Calculated properties

SnSi₂N₄ (space group P2₁/m, monoclinic) by r2SCAN meta-GGA => effective mass of electrons 0.41 m0
SnSi₅C₆ (space group Cm, monoclinic), neutral V_C defect (site 3 of 6), 36-atom host supercell by r2SCAN meta-GGA => avg. 1NN radial relaxation around the defect (+ outward, − inward) -0.037 Å, largest displacement of a host atom 0.343 Å